Simulation summary

At the the study of a defect in HSE06 (with r2SCAN's lattice and size correction) level, Br on S's site in BiSc3S6 in P21/m shows a HSE06 defect acceptor level above the VBM of 1.92 eV, a HSE06 depth of the defect's deepest level from the nearer band edge of 0.49 eV and an EC − ED for Br (HSE06) of 0.49 eV.
According to a hydrogen-like model (on r2SCAN's band mass), a zinc-for-indium substitution in CdIn2SnAs4 in No. 121 (remark: a hydrogen-like estimate) has a HSE06 defect acceptor level above the VBM of 0.01 eV and a HSE06 depth of the defect's deepest level from the nearer band edge of 0.01 eV.